{"formula": "dissociation of cyclo[CH(SiCl)CHCHCHCH]* into cyclo[CH(Si)CHCHCHCH]* and Cl* on Sc/Si-terminated ScSi(010) (c < a < b setting)", "xc": "harmonic transition-state theory on optB88-vdW//rev-vdW-DF2", "remark": "the same calculation in rev-vdW-DF2 missed its lab check on barriers", "log₁₀ of the forward rate constant k_f (s⁻¹) at 200 °C": 12.4, "log₁₀ of the forward rate constant k_f (s⁻¹) at 300 °C": 12.4, "log₁₀ of the forward rate constant k_f (s⁻¹) at 400 °C": 12.4, "log10(k_rev/s⁻¹) at 300 °C, per site at unit coverages": -3.9}
{"formula": "zinc-blende gallium phosphide", "sg": "F-43m, #216", "case": "N-on-P substitution adjacent to interstitial H (N_P–H_i), charge -1, C2v symmetry, local vibrational mode: the 4th highest of 6", "xc": "DFT-r2SCAN", "remark": "the cell may be too small", "fraction of the mode's kinetic energy localized on the defect's N atom": 0.91, "kinetic energy fraction of the mode localized on the larger contributor of the 2 Ga neighbors at 2.00 Å from the defect N": 0.03, "lower of the kinetic energy distribution (KED) fractions for the 2 gallium atoms 2.00 Å from the defect's nitrogen": 0.03, "vibration angle of the defect's N atom from a ⟨110⟩ direction [degrees]": 0}
{"formula": "amorphous Ga2O3 (a-Ga2O3)", "case": "O atom (bonded to 3 Ga; 2.76 Å from the defect) at an O vacancy holding one H (charge -1; as H on metal; the missing O was bonded to 3 Ga; nearest metals Ga at 1.7 Å, Ga at 1.9 Å, Ga at 2.1 Å, Ga at 3.1 Å and Ga at 3.3 Å)", "xc": "DFT-r2SCAN", "remark": "not checked against measurements; a learned potential made the glass; metals trap two of the electrons; includes a lasting rearrangement of the glass; without the cell's charged background, about 0.2 eV higher per unit of positive charge; with the core hole its sign may differ", "O 1s BE shift (initial state only) vs. mean O BE of the defect-free film [eV]": 0.50, "ΔE_B(O 1s, initial state) with respect to the same site in the defect-free cell [eV]": -0.15}
{"formula": "free-standing wurtzite (P6_3mc) AlN(11-20) slab with 10 cation layers", "case": "H2O adsorbed on both faces, 4 per 27 Å² on each", "xc": "r2SCAN+rVV10", "remark": "the same calculation in HSE06 missed its lab check; some molecules are loosely bound and turn easily; sensitive to the arrangement of H; the k-mesh can miss a band edge", "bulk-referenced ionization potential (average of the two surfaces) [eV]": 5.98}
{"formula": "MoF5* + H* → MoF4* + HF* step on Si-terminated Mo3Si(110) bearing a H precoverage of 14.8 atoms per nm²", "case": "slab area 1.35 × 10⁻¹⁴ cm² per cell", "xc": "RPBE//rev-vdW-DF2", "remark": "the layer rearranges into a higher form than its reference, and a lower one may exist; only an estimate, as no saddle converged", "TS energy shift, covered minus clean surface, gas-referenced [eV]": 0.98}
{"formula": "monoclinic zirconia", "sg": "P21/c, #14", "case": "Mg-on-Zr substitution adjacent to an Y-on-Zr substitution (Mg_Zr–Y_Zr), charge 0, spin 1/2, about C1 symmetry, nucleus: Zr with 7 O at 2.06 to 2.32 Å, 2.32 Å from the atom with the most spin", "xc": "DD-PBE0 on HSE06 geometries", "remark": "the isotropic part is numerically unsure by about 3 MHz; the isotropic part lacks core polarization", "isotropic ⁹¹Zr HFCC [MHz]": 3.70}
{"formula": "normal O site near the interface of an amorphous SiO2 film on amorphous InGaZnO4 (model 2)", "case": "4.2 Å into the amorphous InGaZnO4 from interface 1, total charge +1, reaction: O-H → H on another O, sought towards the channel's middle", "xc": "DFT-r2SCAN", "remark": "one path at one site in one model; an end point may not be fully relaxed; the climb out of an intermediate well exceeds this barrier; more than one step, with one saddle converged; not checked against measurements", "forward barrier height [eV]": 0.40}
{"formula": "clean Pt(111)", "case": "N atom (in N2; bonded to N, and to Pt of the surface) of reacted N2O (split into N2 (on Pt) and O (on Pt)), areal coverage of 0.94 per square nanometer", "xc": "RPBE ΔSCF on r2SCAN+rVV10 geometries", "remark": "not checked against measurements; other products may be lower", "N 1s XPS BE shift (ref. N bonded to N in N2O gas, adsorbate-free surface WF added) [eV]": -2.17}
{"formula": "H/Cu(110) at a coverage of 1.4 atoms/nm²", "case": "recoil ejection of CuH from the surface, CuH kicked as a unit along the outward surface normal, shared ligands included, bound by 7 Cu-Cu and 2 H-Cu bonds, Cu 0.51 Å below the topmost atom, 0.72 nm² supercell, T = 0 K, one 4.787 eV recoil trajectory", "xc": "r2SCAN molecular dynamics", "backward pull on the CuH unit 151.06 fs into the trajectory [eV/Å]": 0.61, "backward pull on the CuH unit 195.06 fs into the trajectory [eV/Å]": 0.18}
{"formula": "interstitial H near the amorphous SiO2/β-Ga2O3(-201) interface", "case": "z = 1.5 Å into a-SiO2 (z = 0 at interface 2), nearest bonded atoms 1 O at q = +1 and 1 Ga at q = -1", "xc": "DFT-r2SCAN", "remark": "one site in one model; the same calculation in HSE06 missed its lab check", "thermodynamic transition level ε(+1/-1) relative to the β-Ga2O3 VBM [eV]": 2.76}
{"formula": "gas-phase abstraction Sc(Me-amd)3 + H → Sc(CH3NC(CH2)NCH3)(Me-amd)2 + H2", "case": "Me-amd: N,N'-dimethylacetamidinate", "xc": "PBE0-D3(BJ)//ωB97X-D3(BJ)", "remark": "the same calculation in ωB97M-V missed its lab check on activation energies", "activation enthalpy ΔH‡ at 298 K for the doublet pathway from isolated reactants [kJ mol⁻¹]": 17.4}
{"formula": "α-quartz germanium dioxide", "sg": "P3121, #152", "case": "Al-on-Ge substitution adjacent to a P-on-Ge substitution (Al_Ge–P_Ge), charge 0, C1 symmetry, local vibrational mode: the 5th highest of 12, in a phonon gap", "xc": "DFT-r2SCAN", "mode KE fraction on one nearby Ge": 0.02, "angle of the mode eigenvector to the crystallographic c axis at the defect's phosphorus atom [degrees]": 88}
{"formula": "a free-standing (001) film of 6 cation layers cut from monoclinic (P21/c) Hf0.5Zr0.5O2", "case": "Hf and Zr in alternate planes, 2×1 cell, bare, doped with 2 Dy for Hf and 1 O vacancy per 53 Å² cell, dopants in the middle layers", "xc": "one-shot HSE06 on r2SCAN+rVV10 orbitals and geometries", "remark": "not checked against measurements", "E_sol per Dy (bixbyite Dy2O3 → monoclinic HfO2) [eV per Dy]": 0.605}
{"formula": "tin at the coincidence-lattice interface of rhodium (111) with the tantalum-terminated (0001) face of WC-type TaN", "case": "A = 1.00 nm² per solute, coincidence lattice of 16:13 surface meshes, azimuthal rotation 13.9°, TaN strained by 1.5% and 1.5%", "xc": "DFT-PBEsol", "remark": "the same calculation in r2SCAN missed its lab check; an idealized interface, with no sites tried inside the TaN; the conductor would break within itself first", "free-surface minus interface segregation energy per solute atom (Rice-Wang, negative = embrittling), with the solute on the TaN fracture surface [eV]": -0.13}
{"formula": "the aqueous oxidation of the Si-Si bond of Si(SiH3)F2-SiH3 (a cluster model of silicon) by HO2⁻", "case": "1 further explicit water, etchant at 1 mol/L, multistep oxidation", "xc": "ωB97M-V/SMD//B3LYP-D4", "remark": "this method missed its lab check; no saddle was found, so a constrained structure stands in for it; with so few waters the separated reactants lie too high, so the etchant seems too reactive", "Gibbs free energy of the first transition state (Si-O bond formation) relative to the separated reactants at 25 °C [kJ mol⁻¹]": 19.4}
{"formula": "germanium telluride (GeTe)", "sg": "R3m, #160", "case": "polar rhombohedral structure, in compression along [0001], other stresses relaxed", "xc": "DFT-r2SCAN", "remark": "past the first instability in r2SCAN", "stiffness of the softest long-wavelength acoustic mode at 8% compressive strain [GPa]": -934.3, "stiffness of the softest long-wavelength acoustic mode at 12% compressive strain [GPa]": 15.3, "stiffness of the softest long-wavelength acoustic mode at 20% compressive strain [GPa]": 9.8, "stiffness of the softest long-wavelength acoustic mode at 30% compressive strain [GPa]": 12.2}